CrB-type ZrSi (010) surface, 10.0 Å thick film
functional: PBE
DOS within ~0.2 eV of E$_{F}$: 0.811 states/eV per atom

R-Nb$_{2}$O$_{5}$ (100) surface (C2/m, No. 12), 19.3 Å thick film
functional: PBEsol
electron affinity: 4.6 eV
lab value: Nb2O5 (phase not stated): electron affinity 4.25 eV (from conduction band minimum versus vacuum)

KTiSe$_{2}$ (11-20) surface (R3m, No. 160), 7.5 Å thick film
functional: LDA
theoretical band-gap energy: 0.0 eV

PdNiSi2 (Pmn21), (100) surface, 11.9 Å film
functional: PBE
remark: doubtful: it includes the strain energy of another functional's geometry
surface energy: 1.5 J/m^2

NiAs-type CrSb (10-10) surface (P6$_{3}$/mmc, No. 194), 7.0 Å thick film
functional: PBEsol
DOS within ~0.2 eV of E$_{F}$: 0.421 states/eV per atom
DOS spin polarization near E$_{F}$: 66.25 %
max. atomic spin moment m$_{s}$: 3.157 Bohr magnetons

LiPd, (11-20)-cut slab, around 10 angstroms thick, outermost lithium swapped out for cadmium
functional: PBE
work function Φ: 4.2 eV

NaCdP (P6$_{3}$mc, No. 186), indium dopant on a cadmium site (In$_\text{Cd}$), 1 in every 8 substituted
functional: PBEsol
remark: doubtful: the moment doesn't fit the electron count, so bands are partly filled on this k-mesh
cell spin magnetic moment: 0.555 Bohr magnetons
max. atomic spin moment m$_{s}$: 0.093 Bohr magnetons

PtCu$_{4}$ (10-11) surface (R-3m, No. 166), 6.8 Å thick film
functional: revPBE
theoretical band-gap energy: 0.0 eV